Calculated properties

According to r2SCAN on HSE06 geometries, a Si atom occupying an Al lattice site in 2H-aluminum nitride (charge 0, spin 1/2, about Cs symmetry, nucleus: Al with 4 N at 1.87 to 1.90 Å, 3.13 Å from the atom with the most spin, mean of 2 alike) (remark: this charge is never the stable one; the isotropic part lacks core polarization) has a ²⁷Al Fermi contact coupling A_iso of 27.9 MHz and an axial part b of the aluminum-27 hyperfine interaction (A∥ = A_iso + 2b) of 1.55 MHz.
According to r2SCAN on HSE06 geometries, a Sb atom occupying an Al lattice site in corundum (alumina) (charge -1, spin 1/2, about C3 symmetry, nucleus: Al with 6 O at 1.90 to 1.94 Å, 3.13 Å from the atom with the most spin) (remark: the isotropic part lacks core polarization) has a ²⁷Al Fermi contact coupling A_iso of -5.08 MHz and an axial part b of the aluminum-27 hyperfine interaction (A∥ = A_iso + 2b) of 0.48 MHz.